Simulation summary

Crystal; Case; Method; ¹⁴N Fermi contact hyperfine constant [MHz]; Dipolar hyperfine coupling T of ¹⁴N (A∥ = A_iso + 2T) [MHz]; CQ(¹⁴N) [MHz]; Integrated spin magnetization in the atom's Voronoi volume [electrons]
beta-trisilicon tetranitride; C_i center, charge +3, spin 1/2, about Cs symmetry, nucleus: N with 1 C at 1.43 Å and 3 Si at 1.86 to 1.89 Å, 1.43 Å from the atom with the most spin, mean of 2 alike; DD-PBE0 on HSE06 geometries; 6.73; 3.28; 2.32; 0.053